At the DFT (PBEsol) level, the Sc2In2AlN5 (100) surface [C2/m, #12] (18.3 Å thick film) shows a work function of 5.1 eV. At the DFT (r2SCAN) level, PbSbS2Br [C2/m, #12] shows a volume of 29 Å³ per atom.